First-principles data

Within r2SCAN shifted to the HSE06 gap, AuPdF6 (P-1, triclinic) is found to have a RI at 589 nm (vibration direction 24° from a) of 2.33, a refractive index n at 43° from [010] (λ = 589 nm) of 2.71 and a n (λ = 589 nm, E at 40° to c) of 3.62.
Within r2SCAN shifted to the HSE06 gap, Zr4O5N2 (P1, triclinic) is found to have a refractive index at 589 nm nearly normal to the ab plane of 2.40, a n (λ = 589 nm, E at 48° to c) of 2.44 and a RI at 589 nm (vibration direction 32° from a) of 2.46.
FeCu2AsO6 (P1, triclinic) was studied in r2SCAN+U shifted to the HSE06 gap, where its refractive index n at 12° from [010] (λ = 589 nm) equals 2.41, its n (λ = 589 nm, E at 55° to c) equals 2.46 and its RI at 589 nm (vibration direction 34° from a) equals 2.71.
Within r2SCAN shifted to the HSE06 gap, PbRb2O3 (Cmc21, orthorhombic) is found to have a RI at 589 nm (along a) of 1.93, a refractive index n along [010] at λ = 589 nm of 1.96 and a refractive index n_c at 589 nm of 2.02.
Within r2SCAN+rVV10 shifted to the HSE06 gap, Ca2GeTe3 (Immm, orthorhombic) is found to have a RI at 589 nm (along a) of 3.65, a refractive index n along [010] at λ = 589 nm of 3.13 and a refractive index n_c at 589 nm of 3.48.
KGe2Se4 (Cm) was studied in r2SCAN+rVV10 shifted to the HSE06 gap, where its RI at 589 nm (vibration direction 31° from a) equals 2.61, its n (λ = 589 nm, E at 25° to c) equals 2.69 and its refractive index n along [010] at λ = 589 nm equals 2.77.
Cs2SiSeS2 (C2/m) was studied in r2SCAN+rVV10 shifted to the HSE06 gap, where its refractive index n along [010] at λ = 589 nm equals 1.92, its refractive index nearly perpendicular to (100) at a wavelength of 589 nm equals 2.03 and its n (λ = 589 nm, E at 6° to c) equals 2.06.
Pr3CBr5 (P-1, triclinic) was studied in r2SCAN+rVV10 shifted to the HSE06 gap, where its refractive index n at 3° from [010] (λ = 589 nm) equals 1.74, its refractive index at 589 nm normal to the bc plane equals 2.75 and its n (λ = 589 nm, E at 22° to c) equals 3.51.